Simulation summary

Ir (#225), free-standing 0.27 nm thick (110) film, 2-atomic-layer-thick film; r²SCAN; relaxed interlayer distance between layers 1 and 2 from the top 0.845 Å
CoSi$_{2}$ (#225), free-standing 1.24 nm thick (100) film, ordered array of 7.1 chlorine adatoms per nm² on the upper face of 9 atomic layers ending in silicon on both sides; r²SCAN; relaxed interlayer distance between layers 1 and 2 from the top 1.245 Å; relaxed interlayer distance between layers 2 and 3 from the top 1.388 Å; relaxed interlayer distance between layers 3 and 4 from the top 1.316 Å